When Ti2PtPdGa2 [P-6m2, hexagonal] is calculated with hybrid DFT (HSE06), the computed band gap is 0.0 eV. We ran rMS-RPBEl on ordered MgSe0.4Te0.6 [I-4m2, tetragonal] (fixed Mg5S2Te3 cell) and found that its computed band gap is 3.0 eV. Measurements on unstrained CdTe (cubic, F-43m) find a band gap of 1.45 eV. We ran hybrid DFT (HSE06) on zinc blende CdTe (uniaxial strain ε = +2% along [001]) and found that its computed band gap is 1.5 eV. When BaZnGe3 [I4mm] is calculated with hybrid DFT (HSE06), the computed band gap is 0.0 eV. Experimentally, CuAl (C2/m) has a band gap of 0 eV (metallic, no gap). When CuAl [Pnma, orthorhombic] is calculated with hybrid DFT (HSE06), the computed band gap is 0.0 eV. We ran HSEsol on Y2Ir2Cu [Immm] and found that its computed band gap is 0.0 eV. We ran DFT (r2SCAN) on Na2CuAs [Cmcm, orthorhombic] (uniaxial strain ε = +2% along [001]) and found that its computed band gap is 0.8 eV. We ran r2SCAN+rVV10 on TaNb2Ga [P4/mmm] and found that its computed band gap is 0.0 eV. When Tl2CdZnF6 [P4/mmm, tetragonal] (at 2 GPa) is calculated with B3PW91 (remark: doubtful: the step to a band edge, which was taken from another method's bands, may not hold here), the computed band gap is 5.3 eV. We ran PBEsol+SOC on CoPdNi4 [P3m1] and found that its computed band gap is 0.0 eV. When PbHg2ZnSe4 [Pm, monoclinic] is calculated with SCAN, the computed band gap is 0.5 eV. When RuCu2Al2 [P3m1] is calculated with DFT-LDA, the computed band gap is 0.0 eV. When LuAuO [P4/nmm, tetragonal] is calculated with WC, the computed band gap is 0.0 eV. When ReFeCo [P3m1, trigonal] is calculated with PBEsol+DMFT, the computed band gap is 0.0 eV. We ran DFT (PBEsol) on Mg3YZn4 [P4/mmm, tetragonal] and found that its computed band gap is 0.0 eV. We ran r2SCAN+rVV10 on Pb2GeSiO8 [C2/m, monoclinic] (fixed Sn2GeSiO8 cell) (remark: doubtful: a control may not isolate what it is meant to, or may not be quite as described) and found that its computed band gap is 1.4 eV. When T2-MgAl2C2 [P-3m1] is calculated with revTPSS, the computed band gap is 1.6 eV. We ran r2SCAN+D3(BJ)-ATM on Tl6WO12 [R-3, rhombohedral] (fixed Sc6WO12 cell) and found that its computed band gap is 1.3 eV. When BeZn2Te3 [P3m1, trigonal] is calculated with evGW@r2SCAN, the computed band gap is 3.1 eV. In the lab, MgB2 (P6/mmm) shows a band gap of 0 eV (a metal, no gap). We ran HSE12 on AlB2-type MgB2 [P6/mmm, hexagonal] and found that its computed band gap is 0.0 eV. We ran DFT (PBEsol) on Ni2Sn [Pmmn] and found that its computed band gap is 0.0 eV. We ran DFT (r2SCAN) on Mg3Ti2 [R-3m, rhombohedral] (fixed Mg3Hf2 cell) and found that its computed band gap is 0.0 eV. We ran hybrid DFT (HSE06) on RbK2LaCl6 [R3] (+4.5% uniaxial strain along [0001], other dimensions held) and found that its computed band gap is 6.6 eV. In the lab, unstrained LaNi3Cu2 (Haucke compound, P6/mmm) shows a band gap of 0 eV (a metal, no gap). We ran DFT (r2SCAN) on LaNi3Cu2 [P6/mmm, hexagonal] (ε_biax = -1.2% in the (0001) plane) and found that its computed band gap is 0.0 eV. We ran hybrid DFT (HSE06) on ScIn2AlN4 [Amm2] (at 10 GPa) and found that its computed band gap is 2.6 eV. We ran DFT (r2SCAN) on AgAl3 [Pmmm, orthorhombic] and found that its computed band gap is 0.0 eV. When SrCaMgS3 [C2/c, monoclinic] is calculated with CAM-B3LYP, the computed band gap is 6.6 eV. We ran r2SCAN-L on Hf3Se2 [I4/mmm] and found that its computed band gap is 0.0 eV. We ran mBEEF on BaAgO2 [Cmcm, orthorhombic] (fixed BaRhO2 cell) and found that its computed band gap is 0.0 eV. When RbLi2InBr5Cl [P1, triclinic] is calculated with DFT (r2SCAN), the computed band gap is 3.5 eV. Measurements on unstrained NiMn (L1_0, P4/mmm) find a band gap of 0 eV (a metal, no gap). When B2 NiMn [Pm-3m] (+4.5% uniaxial strain along [111], other dimensions held) is calculated with r2SCAN+SOC, the computed band gap is 0.0 eV. We ran r2SCAN-L on Ti2NbGe6 [C222, orthorhombic] and found that its computed band gap is 0.0 eV.